Compound, Case, Theory, Remark, NQCC C_Q for ¹⁷O [MHz]
a-InGaZnO4 cooled at a rate of 270 × 10¹² K/s, "O atom (bonded to 1 In and 2 Ga; to 1 In, 2 Ga and 1 Zn without the defect; 3.32 Å from the defect) at an O vacancy (charge 0; the missing O was bonded to 1 In, 1 Ga and 2 Zn; nearest metals Zn at 1.8 Å, Ga at 1.9 Å, In at 2.0 Å, Zn at 2.5 Å and Zn at 3.7 Å)", LAK on r2SCAN geometries, such values missed their lab check; a learned potential made the glass, 2.94